DFT results

With ωB97M-V/SMD//B3LYP-D4, we obtain for the second transition state in the aqueous cleavage of the Si-O bond of Si(CH2Cl)(OH)2-OSiH3 (a cluster model of a low-k film or a silane's monolayer) by water (3 further explicit waters, in pure water, associative path; at this point: H transfer) a WBI of the Si–O bond to the leaving group of 0.43, an IAO atomic charge at the Si centre of 1.77 e and an IAO partial charge of the leaving oxygen atom of -0.90 e.
With ωB97M-V/SMD//B3LYP-D4, we obtain for the transition state in the aqueous cleavage of the Si-O bond of Si(CH3)3-OSi(OH)3 (a cluster model of a silylated oxide or low-k film) by water (helped by HF) (3 further explicit waters, etchant at 1 mol/L, direct path with no adduct; at this point: Si-O forms, Si-O breaks and H transfer) a WBI of the Si–O bond to the leaving group of 0.18, an IAO atomic charge at the Si centre of 1.52 e, an IAO partial charge of the leaving oxygen atom of -0.90 e and a Wiberg index for the partially formed Si-O bond of 0.43.